Co2Sb2ScV (space group No. 31), 300 K by DFT (r2SCAN) => force from third-order IFCs as % of that from second-order IFCs at classical thermal displacements 13, 100 × τ_4ph⁻¹/τ_total⁻¹ for heat-carrying modes 3, percentage contribution of tunneling to thermal conductivity 1
P14Sr3 (space group No. 14), 600 K by DFT (r2SCAN) => force from third-order IFCs as % of that from second-order IFCs at classical thermal displacements 24, 100 × τ_4ph⁻¹/τ_total⁻¹ for heat-carrying modes 20, percentage contribution of tunneling to thermal conductivity 56
MgTe4Y2 (space group No. 12), 300 K by r2SCAN+rVV10 => force from third-order IFCs as % of that from second-order IFCs at classical thermal displacements 20, 100 × τ_4ph⁻¹/τ_total⁻¹ for heat-carrying modes 6, percentage contribution of tunneling to thermal conductivity 4
Mg2STe (space group No. 160), 300 K by r2SCAN+rVV10 => force from third-order IFCs as % of that from second-order IFCs at classical thermal displacements 21, 100 × τ_4ph⁻¹/τ_total⁻¹ for heat-carrying modes 14, percentage contribution of tunneling to thermal conductivity 1
EuPS3 (space group No. 14), 600 K by DFT (r2SCAN) => force from third-order IFCs as % of that from second-order IFCs at classical thermal displacements 24, 100 × τ_4ph⁻¹/τ_total⁻¹ for heat-carrying modes 12, percentage contribution of tunneling to thermal conductivity 18
CsSe3TbZn (space group No. 63), 300 K by r2SCAN+rVV10 => force from third-order IFCs as % of that from second-order IFCs at classical thermal displacements 21, 100 × τ_4ph⁻¹/τ_total⁻¹ for heat-carrying modes 14, percentage contribution of tunneling to thermal conductivity 5
Ba2Fe2O13Ti4 (space group No. 12), 600 K by r2SCAN+U => force from third-order IFCs as % of that from second-order IFCs at classical thermal displacements 20, 100 × τ_4ph⁻¹/τ_total⁻¹ for heat-carrying modes 11, percentage contribution of tunneling to thermal conductivity 38
SrZnO2 (space group R-3m), at 300 K by DFT (r2SCAN) => force from third-order IFCs as % of that from second-order IFCs at classical thermal displacements 20, 100 × τ_4ph⁻¹/τ_total⁻¹ for heat-carrying modes 14, percentage contribution of tunneling to thermal conductivity 1
AsIn2P (space group No. 122), 600 K by r2SCAN+rVV10 => force from third-order IFCs as % of that from second-order IFCs at classical thermal displacements 25, 100 × τ_4ph⁻¹/τ_total⁻¹ for heat-carrying modes 44, percentage contribution of tunneling to thermal conductivity 2
CrPS2Se2 (space group No. 12), 300 K by r2SCAN+rVV10 => force from third-order IFCs as % of that from second-order IFCs at classical thermal displacements 16, 100 × τ_4ph⁻¹/τ_total⁻¹ for heat-carrying modes 5, percentage contribution of tunneling to thermal conductivity 1
BaSeSrTe (space group No. 160), 600 K by r2SCAN+rVV10 => force from third-order IFCs as % of that from second-order IFCs at classical thermal displacements 27, 100 × τ_4ph⁻¹/τ_total⁻¹ for heat-carrying modes 20, percentage contribution of tunneling to thermal conductivity 5
Bi2MgO6Ti (space group No. 146), 300 K by DFT (r2SCAN) => force from third-order IFCs as % of that from second-order IFCs at classical thermal displacements 15, 100 × τ_4ph⁻¹/τ_total⁻¹ for heat-carrying modes 21, percentage contribution of tunneling to thermal conductivity 24
KS8V5 (space group No. 8), 600 K by DFT (r2SCAN) => force from third-order IFCs as % of that from second-order IFCs at classical thermal displacements 24, 100 × τ_4ph⁻¹/τ_total⁻¹ for heat-carrying modes 18, percentage contribution of tunneling to thermal conductivity 14
Ag2CdGeTe4 (space group No. 82), 300 K by r2SCAN+rVV10 => force from third-order IFCs as % of that from second-order IFCs at classical thermal displacements 23, 100 × τ_4ph⁻¹/τ_total⁻¹ for heat-carrying modes 31, percentage contribution of tunneling to thermal conductivity 12
layered perovskite F4MgRb2, 300 K by DFT (r2SCAN) => force from third-order IFCs as % of that from second-order IFCs at classical thermal displacements 21, 100 × τ_4ph⁻¹/τ_total⁻¹ for heat-carrying modes 10, percentage contribution of tunneling to thermal conductivity 7
BiCoIrO6 (space group No. 102), 600 K by r2SCAN+U => force from third-order IFCs as % of that from second-order IFCs at classical thermal displacements 20, 100 × τ_4ph⁻¹/τ_total⁻¹ for heat-carrying modes 9, percentage contribution of tunneling to thermal conductivity 7
Ba3IrLaO6 (space group No. 167), 600 K by DFT (r2SCAN) => force from third-order IFCs as % of that from second-order IFCs at classical thermal displacements 24, 100 × τ_4ph⁻¹/τ_total⁻¹ for heat-carrying modes 8, percentage contribution of tunneling to thermal conductivity 21
CrPSe4 (space group No. 12), 300 K by r2SCAN+rVV10 => force from third-order IFCs as % of that from second-order IFCs at classical thermal displacements 17, 100 × τ_4ph⁻¹/τ_total⁻¹ for heat-carrying modes 7, percentage contribution of tunneling to thermal conductivity 2
Li8O6Pb (space group No. 148), 300 K by DFT (r2SCAN) => force from third-order IFCs as % of that from second-order IFCs at classical thermal displacements 19, 100 × τ_4ph⁻¹/τ_total⁻¹ for heat-carrying modes 10, percentage contribution of tunneling to thermal conductivity 22
MgP2 (space group No. 64), 600 K by DFT (r2SCAN) => force from third-order IFCs as % of that from second-order IFCs at classical thermal displacements 26, 100 × τ_4ph⁻¹/τ_total⁻¹ for heat-carrying modes 15, percentage contribution of tunneling to thermal conductivity 24
CaO6PdSe (space group No. 149), 600 K by DFT (r2SCAN) => force from third-order IFCs as % of that from second-order IFCs at classical thermal displacements 18, 100 × τ_4ph⁻¹/τ_total⁻¹ for heat-carrying modes 8, percentage contribution of tunneling to thermal conductivity 4
BeS4Zn3 (space group No. 215), 300 K by DFT (r2SCAN) => force from third-order IFCs as % of that from second-order IFCs at classical thermal displacements 18, 100 × τ_4ph⁻¹/τ_total⁻¹ for heat-carrying modes 10, percentage contribution of tunneling to thermal conductivity 1
Bi2HoIO4 (space group No. 123), 300 K by DFT (r2SCAN) => force from third-order IFCs as % of that from second-order IFCs at classical thermal displacements 15, 100 × τ_4ph⁻¹/τ_total⁻¹ for heat-carrying modes 12, percentage contribution of tunneling to thermal conductivity 4
AgAl5S8 (space group No. 216), 600 K by DFT (r2SCAN) => force from third-order IFCs as % of that from second-order IFCs at classical thermal displacements 23, 100 × τ_4ph⁻¹/τ_total⁻¹ for heat-carrying modes 12, percentage contribution of tunneling to thermal conductivity 27